DFT results

Within AM05, monoclinic Pb3Ge8Si3 (Cm) is found to have an electronic DOS in a window of about ±0.4 eV centered on the Fermi energy of 0.140 states/eV per atom.
NaSn3 (Pm-3m) was studied in DFT-PBEsol, where its electronic DOS in a window of about ±0.4 eV centered on the Fermi energy equals 0.454 states/eV per atom.